{"compound": "gaseous Ga(nacnac)", "system": "nacnac: N,N'-dimethyl-2,4-pentanediiminato", "method": "PBE0-D3(BJ)", "dipole moment [D]": 2.97, "HOMO energy [eV]": -5.42, "theoretical HOMO-LUMO gap [eV]": 4.66, "zero-point energy [kJ/mol]": 508.8, "standard entropy at 298 K [J/(mol K)]": 439, "harmonic wavenumber of the strongest infrared band [cm-1]": 1622}
{"compound": "gaseous LaF2", "method": "PBE0-D3(BJ)", "dipole moment [D]": 3.08, "HOMO energy [eV]": -4.00, "theoretical HOMO-LUMO gap [eV]": 2.23, "zero-point energy [kJ/mol]": 7.2, "standard entropy at 298 K [J/(mol K)]": 295, "harmonic wavenumber of the strongest infrared band [cm-1]": 530}
{"compound": "an isolated pair of neutral Y and Re atoms", "system": "lowest electronic state found, positive if the Re end is positive", "method": "scalar-relativistic r2SCAN", "dipole moment (0.35 Å apart) [D]": -1.90, "dipole moment (0.4 Å apart) [D]": -2.94, "dipole moment (0.45 Å apart) [D]": -3.69, "dipole moment (0.5 Å apart) [D]": 0.12, "dipole moment (0.6 Å apart) [D]": 2.35, "dipole moment (0.7 Å apart) [D]": 1.56}
{"compound": "gaseous Ni(CH3)Cp", "method": "ωB97X-D3(BJ)", "dipole moment [D]": 1.49}